{"compound": "amorphous In2O3 (a-In2O3)", "system": "In atom (neighbours O at 2.12, 2.14, 2.18, 2.21, 2.22 and 2.29 Å; nearest metal In at 3.00 Å; 4.63 Å from the defect) at an O vacancy holding one H (charge 0; as H on metal; the missing O was bonded to 3 In; nearest metals In at 1.6 Å, In at 2.1 Å, In at 2.4 Å, In at 3.1 Å and In at 3.8 Å)", "method": "LAK on r2SCAN geometries", "remark": "not checked against measurements; a learned potential made the glass; the isotropic part lacks core polarization; this form is never the stable one in HSE06", "A_iso(¹¹⁵In) [MHz]": 83.0, "weakest principal hyperfine coupling to the indium-115 nucleus [MHz]": 78.0, "middle eigenvalue of the In-115 hyperfine matrix (ordered by magnitude) [MHz]": 78.0, "principal ¹¹⁵In hyperfine coupling constant of greatest magnitude [MHz]": 93.0}
{"compound": "initially bare Mo(100), after adsorbing 10.1 S per nm²", "system": "0.79 nm² cell", "method": "r2SCAN+rVV10", "remark": "from a provisional projection; r2SCAN+rVV10's magnetism here may be an artefact", "mean ICOHP of the intact Mo–Mo back bonds before modification, for surface Mo bonded to 4 S of the added atoms [eV]": -2.18, "mean ICOHP per intact Mo–Mo back bond in the modified surface, surface Mo carrying 4 added S [eV]": -1.43}
{"compound": "AlN(0001) slab in which three of every four top aluminum atoms carry NH2 and the fourth carries NH3", "system": "reaction Mo(CO)6 → Mo(CO)5* + CO, cell footprint 1.00 nm², gas pressure set to 10 Pa", "method": "transition-state theory on r2SCAN+rVV10", "remark": "not checked against measurements; the polar slab has an unscreened field", "Arrhenius activation energy of the gaseous product's desorption step, 250 °C [eV]": 0.10, "log₁₀ of the Arrhenius prefactor for desorption of the gaseous reaction product, in s⁻¹, at 250 °C": 13.7, "base-10 logarithm of the product desorption rate constant in s⁻¹ at 250 °C": 12.7}
{"compound": "gas-phase ion-pair formation e⁻ + Ti(SiMe3)Cl3 → Ti(SiMe3)Cl2⁺ (rearranged) + Cl⁻ + e⁻", "method": "B2GP-PLYP-D3(BJ)//ωB97X-D3(BJ)", "remark": "not checked against measurements; a ground state's spin is unsure", "0 K thermochemical threshold energy [eV]": 7.84}
{"compound": "amorphous oxide of In and Zn in the atomic ratio 5:1", "system": "In atom (bonded to 5 O; to 6 O without the defect; 2.25 Å from the defect) at an O vacancy (charge +2; the missing O was bonded to 3 In; nearest metals In at 2.0 Å, In at 2.3 Å, In at 2.7 Å, In at 3.2 Å and In at 3.3 Å)", "method": "r2SCAN meta-GGA", "remark": "not checked against measurements; a learned potential made the glass; without the cell's charged background, about 0.2 eV higher per unit of positive charge; with the core hole its sign may differ", "In 1s binding energy shift in the initial-state approximation, relative to the In mean in the pristine film [eV]": 0.73, "In 1s BE shift (initial state only, same atom, defective minus pristine) [eV]": 0.34}
{"compound": "splitting of surface-bound CH2NH2 into surface-bound CH2 and NH2 on the nitrogen-terminated (10-11) face of the epsilon phase of TaN", "method": "harmonic transition-state theory on r2SCAN+rVV10//rev-vdW-DF2", "remark": "the same calculation in rev-vdW-DF2 missed its lab check on barriers", "log10(k_1/s⁻¹), forward step, T = 200 °C": 3.1, "log10(k_1/s⁻¹), forward step, T = 300 °C": 5.0, "log10(k_1/s⁻¹), forward step, T = 400 °C": 6.2, "log10 of the reverse reaction rate per site in s⁻¹ at unit coverages and 300 °C": -8.9}
{"compound": "single gas-phase pair of neutral Cr and Cu atoms", "system": "lab energies for Cu on stationary Cr, classical scattering off the repulsive wall of the lowest electronic state found", "method": "scalar-relativistic r2SCAN", "remark": "not checked against measurements", "elastic stopping cross section at 222 eV [eV Å²]": 356, "elastic stopping cross section at 667 eV [eV Å²]": 649, "elastic stopping cross section at 2222 eV [eV Å²]": 1150, "elastic stopping cross section at 6666 eV [eV Å²]": 1820}
{"compound": "Fe_Se defect in a free-standing 2H-MoSe2 monolayer", "method": "dielectric-dependent range-separated hybrid r2SCAN", "remark": "such values missed their lab check", "(1+/0) defect level above the top of the valence band [eV]": 0.91, "donor ionization energy (1+/0) [eV]": 1.52, "vacuum-referenced (+1/0) charge transition level [eV]": -5.07, "acceptor ionization energy (0/1−) [eV]": 1.79, "(0/1−) defect level below the bottom of the conduction band [eV]": 0.64, "vacuum-referenced (0/-1) charge transition level [eV]": -4.19}